Computed values

Formula, Symmetry, Functional, Result
NpPtGa5, P4/mmm, r2SCAN, plasma frequency 3.79 eV; rms Fermi velocity 5.24 ×10⁵ m/s; resistivity times mean free path 19.4 ×10⁻¹⁶ Ω m²; lowest plasma frequency 2.80 eV; highest plasma frequency 4.19 eV; resistivity times mean free path along best axis 16.3 ×10⁻¹⁶ Ω m²
Sc2HfIr3, P4/mmm, r2SCAN, plasma frequency 5.11 eV; rms Fermi velocity 7.29 ×10⁵ m/s; resistivity times mean free path 14.6 ×10⁻¹⁶ Ω m²; lowest plasma frequency 3.08 eV; highest plasma frequency 7.69 eV; resistivity times mean free path along best axis 6.86 ×10⁻¹⁶ Ω m²
K3In2Bi2, Immm, r2SCAN+rVV10, plasma frequency 1.77 eV; rms Fermi velocity 4.48 ×10⁵ m/s; resistivity times mean free path 73.7 ×10⁻¹⁶ Ω m²; lowest plasma frequency 0.82 eV; highest plasma frequency 2.36 eV; resistivity times mean free path along best axis 37.2 ×10⁻¹⁶ Ω m²
CrRu6Ga5, Cmmm, r2SCAN, plasma frequency 4.64 eV; rms Fermi velocity 3.78 ×10⁵ m/s; resistivity times mean free path 10.3 ×10⁻¹⁶ Ω m²; lowest plasma frequency 4.22 eV; highest plasma frequency 4.91 eV; resistivity times mean free path along best axis 9.42 ×10⁻¹⁶ Ω m²
NbFeNiRu, Pmmm, r2SCAN, plasma frequency 4.91 eV; rms Fermi velocity 4.99 ×10⁵ m/s; resistivity times mean free path 10.9 ×10⁻¹⁶ Ω m²; lowest plasma frequency 4.61 eV; highest plasma frequency 5.11 eV; resistivity times mean free path along best axis 9.99 ×10⁻¹⁶ Ω m²
YRuRh2B, P4/mmm, r2SCAN, plasma frequency 4.24 eV; rms Fermi velocity 4.37 ×10⁵ m/s; resistivity times mean free path 12.7 ×10⁻¹⁶ Ω m²; lowest plasma frequency 3.91 eV; highest plasma frequency 4.84 eV; resistivity times mean free path along best axis 10.0 ×10⁻¹⁶ Ω m²
Cr3NiB6, Amm2, r2SCAN, plasma frequency 1.87 eV; rms Fermi velocity 1.64 ×10⁵ m/s; resistivity times mean free path 25.2 ×10⁻¹⁶ Ω m²; lowest plasma frequency 1.48 eV; highest plasma frequency 2.12 eV; resistivity times mean free path along best axis 19.7 ×10⁻¹⁶ Ω m²
MgAu2In2, Pmmn, r2SCAN, plasma frequency 6.77 eV; rms Fermi velocity 11.7 ×10⁵ m/s; resistivity times mean free path 13.2 ×10⁻¹⁶ Ω m²; lowest plasma frequency 5.15 eV; highest plasma frequency 7.70 eV; resistivity times mean free path along best axis 10.4 ×10⁻¹⁶ Ω m²
La2Au4Ga3Al, P-4m2, r2SCAN, plasma frequency 4.90 eV; rms Fermi velocity 6.06 ×10⁵ m/s; resistivity times mean free path 13.3 ×10⁻¹⁶ Ω m²; lowest plasma frequency 4.05 eV; highest plasma frequency 5.28 eV; resistivity times mean free path along best axis 11.6 ×10⁻¹⁶ Ω m²
LaAg3Zn, I4mm, r2SCAN, plasma frequency 4.36 eV; rms Fermi velocity 5.31 ×10⁵ m/s; resistivity times mean free path 14.6 ×10⁻¹⁶ Ω m²; lowest plasma frequency 4.22 eV; highest plasma frequency 4.63 eV; resistivity times mean free path along best axis 14.0 ×10⁻¹⁶ Ω m²
La4CuGe8, Pmm2, r2SCAN, plasma frequency 3.59 eV; rms Fermi velocity 5.61 ×10⁵ m/s; resistivity times mean free path 24.0 ×10⁻¹⁶ Ω m²; lowest plasma frequency 0.78 eV; highest plasma frequency 4.57 eV; resistivity times mean free path along best axis 15.0 ×10⁻¹⁶ Ω m²
YZr2Pd9, P4/mmm, r2SCAN, plasma frequency 3.57 eV; rms Fermi velocity 8.57 ×10⁵ m/s; resistivity times mean free path 34.2 ×10⁻¹⁶ Ω m²; lowest plasma frequency 3.34 eV; highest plasma frequency 3.67 eV; resistivity times mean free path along best axis 31.5 ×10⁻¹⁶ Ω m²
Sc4Pd3Al, P4/mmm, r2SCAN, plasma frequency 5.07 eV; rms Fermi velocity 5.54 ×10⁵ m/s; resistivity times mean free path 11.3 ×10⁻¹⁶ Ω m²; lowest plasma frequency 4.35 eV; highest plasma frequency 5.39 eV; resistivity times mean free path along best axis 10.2 ×10⁻¹⁶ Ω m²
SrPtAuSn2, P4/nmm, r2SCAN, plasma frequency 4.94 eV; rms Fermi velocity 7.52 ×10⁵ m/s; resistivity times mean free path 15.8 ×10⁻¹⁶ Ω m²; lowest plasma frequency 3.92 eV; highest plasma frequency 5.38 eV; resistivity times mean free path along best axis 13.3 ×10⁻¹⁶ Ω m²
CoNi4Zn, P4/mmm, r2SCAN, plasma frequency 4.86 eV; rms Fermi velocity 3.58 ×10⁵ m/s; resistivity times mean free path 7.96 ×10⁻¹⁶ Ω m²; lowest plasma frequency 2.89 eV; highest plasma frequency 5.59 eV; resistivity times mean free path along best axis 5.94 ×10⁻¹⁶ Ω m²
MgZn4Al2, I4/mmm, r2SCAN, plasma frequency 7.67 eV; rms Fermi velocity 11.6 ×10⁵ m/s; resistivity times mean free path 10.3 ×10⁻¹⁶ Ω m²; lowest plasma frequency 7.50 eV; highest plasma frequency 7.76 eV; resistivity times mean free path along best axis 10.3 ×10⁻¹⁶ Ω m²
YHf2Fe9, R-3m, r2SCAN, plasma frequency 3.11 eV; rms Fermi velocity 3.45 ×10⁵ m/s; resistivity times mean free path 19.2 ×10⁻¹⁶ Ω m²; lowest plasma frequency 2.76 eV; highest plasma frequency 3.28 eV; resistivity times mean free path along best axis 17.1 ×10⁻¹⁶ Ω m²
BaMg2Tl2, I4/mmm, r2SCAN, plasma frequency 4.46 eV; rms Fermi velocity 7.29 ×10⁵ m/s; resistivity times mean free path 18.7 ×10⁻¹⁶ Ω m²; lowest plasma frequency 4.30 eV; highest plasma frequency 4.76 eV; resistivity times mean free path along best axis 17.8 ×10⁻¹⁶ Ω m²
ZrFe4Zn, F-43m, r2SCAN, plasma frequency 3.46 eV; rms Fermi velocity 2.12 ×10⁵ m/s; resistivity times mean free path 11.4 ×10⁻¹⁶ Ω m²; spin polarisation of current 34 %
CaRh2Ga2B, P4/mmm, r2SCAN, plasma frequency 3.32 eV; rms Fermi velocity 3.59 ×10⁵ m/s; resistivity times mean free path 19.1 ×10⁻¹⁶ Ω m²; lowest plasma frequency 2.83 eV; highest plasma frequency 3.54 eV; resistivity times mean free path along best axis 16.6 ×10⁻¹⁶ Ω m²
Ba5Al5Sn, P-6m2, r2SCAN, plasma frequency 2.27 eV; rms Fermi velocity 4.85 ×10⁵ m/s; resistivity times mean free path 51.1 ×10⁻¹⁶ Ω m²; lowest plasma frequency 2.04 eV; highest plasma frequency 2.38 eV; resistivity times mean free path along best axis 47.9 ×10⁻¹⁶ Ω m²
PdInGa5, P4/mmm, r2SCAN, plasma frequency 8.15 eV; rms Fermi velocity 10.9 ×10⁵ m/s; resistivity times mean free path 8.52 ×10⁻¹⁶ Ω m²; lowest plasma frequency 7.58 eV; highest plasma frequency 8.42 eV; resistivity times mean free path along best axis 8.07 ×10⁻¹⁶ Ω m²
Sr2MnPt3Si4, P-4m2, r2SCAN, plasma frequency 4.30 eV; rms Fermi velocity 5.85 ×10⁵ m/s; resistivity times mean free path 16.0 ×10⁻¹⁶ Ω m²; lowest plasma frequency 2.00 eV; highest plasma frequency 5.08 eV; resistivity times mean free path along best axis 11.5 ×10⁻¹⁶ Ω m²
Zr3Pd2PtGa3, P-6, r2SCAN, plasma frequency 1.61 eV; rms Fermi velocity 2.04 ×10⁵ m/s; resistivity times mean free path 43.1 ×10⁻¹⁶ Ω m²; lowest plasma frequency 1.09 eV; highest plasma frequency 2.33 eV; resistivity times mean free path along best axis 23.5 ×10⁻¹⁶ Ω m²